Calculated properties

Formula  Case  Theory  Remark  DW migration barrier, defect-free, same wall area [eV]
Ti_Al substitutional defect at the 180° DW on (10-10) in wz-AlN  inversion domain boundary of zigzag IDB* type, charge state +1, wall area per defect 185 Å², wall advancing as a flat plane  PBEsol on r2SCAN+rVV10 geometries  not checked against measurements  5.594
Al-doped 180° (010) domain wall (Al on the Hf site) in the polar orthorhombic Pca2_1 phase of Hf<sub>0.5</sub>Zr<sub>0.5</sub>O<sub>2</sub>  polar layers in register with the tetragonal pattern kept, cation planes alternating along c, -1% biaxial strain normal to the polar axis, -1 charge state, defect at non-polar parent-cell coordinates (0, 0, 0), one defect per 53 Å² wall area, wall motion without O leaving its cation tetrahedron  LDA on r2SCAN+rVV10 geometries  not checked against measurements; may be far too low, as this method favours a form midway through the step  0.025
interstitial O at the 180° domain wall on (100) in polar orthorhombic (Pca21) Hf<sub>0.5</sub>Zr<sub>0.5</sub>O<sub>2</sub>  tetragonal component reversed, polar layers kept in register, c-axis alternation of cation planes, charge -2, site (0, 0, 0.5) in fractional coordinates of the non-polar parent cell, 51 Å² of wall for each defect, switching path with O crossing the cation plane  HSE06 on r2SCAN+rVV10 geometries  not checked against measurements  0.106
Mg in place of Hf at the 180° domain wall on (100) in polar orthorhombic (Pca21) HfO2  with the tetragonal pattern reversed and the polar layers in register, charge -2, defect at (0, 0, 0) of the non-polar parent's cell, one defect per 51 Å² of wall, wall moving with oxygen crossing the cation plane  HSE06 on r2SCAN+rVV10 geometries  not checked against measurements  0.097
Ta-doped 180° (100) domain wall (Ta on the Hf site) in the polar orthorhombic Pca2_1 phase of HfO<sub>2</sub>  tetragonal pattern reversed, polar layers in register, charge +1, defect at (0, 0, 0) in the non-polar parent cell, one defect per 51 Å² of wall, wall moving with O crossing the cation plane  r2SCAN+rVV10  not checked against measurements  0.097
tetragonal PbTiO<sub>3</sub> with an oxygen vacancy at a 180° domain wall on the (110) plane  a and b fixed to the SrTiO<sub>3</sub> lattice, q = +2, defect site (0.5, 0.5, 0) in the paraelectric reference cell, 91 Å² of wall per defect  HSE06 on r2SCAN+rVV10 geometries  not checked against measurements; may not be converged with the cell's length  0.432